First-principles data

Formula; Space group; System; Theory; Result; expt.
α-silver antimony sulfide; C2/c; (100) in-plane biaxial strain of +2.4%, no out-of-plane cell relaxation; HSE06@PBE; calculated band gap 2.2 eV; unstrained AgSbS2 (miargyrite, C2/c): band gap = 1.7 eV
Sc1 Y1 Zn6; P4/mmm; -; PBEsol; mean atomic volume 17 Å^3/atom; -
F6 In1 Tl1; R3̄; -; PBEsol; "mass per unit volume 5.752 g/cm^3; average nearest-neighbor distance 2.094 Å; lattice parameter a 5.396 Å; lattice parameter c 14.88 Å; mean distance d_avg of the 6 nearest atoms from the In site 2.083 Å"; -
Cu1 La1 Sb1; P6₃/mmc; -; PET-OMat-S (machine-learned potential); formation enthalpy -0.8 eV/atom; -
Au1 Bi4 Fe1; P2/m; lattice fixed to that of FeAuSb₄; r²SCAN; average DOS within approximately ±0.2 eV of the Fermi level 0.416 states/eV per atom; -
SnSi2O6; C2; on the lattice of Si2GeO6; PBEsol; calculated band gap 3.3 eV; -
Br1 Cd1 Cl2 K1; P4/mmm; -; PBEsol; electron effective mass m* 0.21 m0; -
ZrTiCo2; Fm-3m; -0.8% biaxial strain in the (111) plane; EAM (force field); "E_strain 1.621 meV atom⁻¹; average in-plane stress (σxx + σyy)/2 (tensile > 0) -2.175 GPa"; -